ZnEt2 adsorbed on Mo(110), with half a layer of O in threefold hollows (2×1), intact molecule, surface coverage 0.89 nm^-2
functional: r2SCAN+rVV10
remark: at best metastable, as a reacted form is lower in r2SCAN+rVV10
min. d(Zn–Mo), adsorbate Zn to surface Mo: 2.71 Å
min. d(C–Mo), adsorbate C to surface Mo: 2.56 Å
largest Δr(Zn–C) upon adsorption: 0.127 Å
largest Δr(C–H) upon adsorption: 0.021 Å
maximum adsorption-induced C–C bond length change: -0.015 Å